Computed values

r2SCAN on HSE06 geometries gives the Al–Mo complex (Al_In–Mo_In) in bixbyite In₂O₃ (charge +2, spin 1/2, on the In site with 6 O at a mean 2.18 Å and the In site with 6 O at a mean 2.19 Å, about C1 symmetry, nucleus: In with 6 O at 2.12 to 2.38 Å, 3.35 Å from the atom with the most spin) a C_Q(¹¹⁵In) of -132 MHz and a spin density integrated over the atom's Voronoi cell of 0.002 electrons.